Simulation summary

We ran DFT-r2SCAN on Cd2MgS3 (I-4m2) (+0.5% uniaxial strain along [001]) and found that its total energy per atom referenced to zero strain is 0.035 meV atom⁻¹ and its uniaxial normal stress (compression negative) is 0.136 GPa.

When NiPt3Mn4 (P4/mmm) (on the lattice of Mn4Co3Ni) is calculated with DFT-HSE06, the theoretical band gap is 0.00 eV.